DFT results

| Crystal | Case | Theory | Vertical rise Δz of Br at 17.31 fs [Å] | Vertical rise Δz of Br at 38.36 fs [Å] | Vertical rise Δz of Br at 64.44 fs [Å] | Vertical rise Δz of Br at 97.89 fs [Å] | Vertical rise Δz of Br at 133.89 fs [Å] |
|---|---|---|---|---|---|---|---|
| initially bare Ge(100), with buckled dimers (p(2×2)), then modified (added Br: 3.1 per nm²) | recoil ejection of Br from the surface, kick along the outward normal to the Br atom, which has 1 Br-Ge bond to the surface and is outermost, 1.28 nm² cell at 0 K, one trajectory after a recoil of 3.893 eV | r2SCAN molecular dynamics | 0.51 | 1.04 | 1.57 | 2.08 | 2.52 |